Computed values

## UNSe (P4/nmm)
DFT (r2SCAN) results
magnetisation: 0.22 T
spin polarisation at Fermi level: 100 %

## C24H22CoN8O4S2 (P-1)
r²SCAN+rVV10 results
magnetisation: 0.056 T

## Pu3Pd4 (R-3)
DFT (r2SCAN) results
magnetisation: 1.24 T
spin polarisation at Fermi level: 63 %

## Na2Cu(SO4)2·6H2O (P21/c)
r²SCAN+U results
magnetisation: 0.039 T

## TlCdPaBr6 (P-31c)
r²SCAN+rVV10 results
magnetisation: 0.073 T

## Ti2CoPt (P2/m)
DFT (r2SCAN) results
magnetisation: 0.053 T
spin polarisation at Fermi level: -24 %

## CaLa4Mg5 (P4/mmm)
DFT (r2SCAN) results
magnetisation: 0.005 T
spin polarisation at Fermi level: 15 %

## Cu3CrF8 (C2)
r²SCAN+U results
magnetisation: 0.075 T
spin polarisation at Fermi level: 100 %

## AgBi6O4(AsO4)4 (P-1)
DFT (r2SCAN) results
magnetisation: 0.026 T

## EuBi3O4Br4 (P4mm)
r²SCAN+rVV10 results
magnetisation: 0.28 T
spin polarisation at Fermi level: 94 %

## Na3Np3PuS8 (R-3m)
DFT (r2SCAN) results
magnetisation: 0.49 T
spin polarisation at Fermi level: 100 %

## Ti4Pd2Zn5 (P2/m)
DFT (r2SCAN) results
magnetisation: 0.012 T
spin polarisation at Fermi level: 6 %

## Ti4FeAl2O (P-3m1)
DFT (r2SCAN) results
magnetisation: 0.12 T
spin polarisation at Fermi level: 10 %

## VMn2Al5 (I4/mmm)
DFT (r2SCAN) results
magnetisation: 0.48 T
spin polarisation at Fermi level: -47 %

## Co3FeS8 (R-3)
DFT (r2SCAN) results
magnetisation: 0.21 T
spin polarisation at Fermi level: 100 %

## HfAgAu (P4/mmm)
DFT (r2SCAN) results
magnetisation: 0.021 T
spin polarisation at Fermi level: 18 %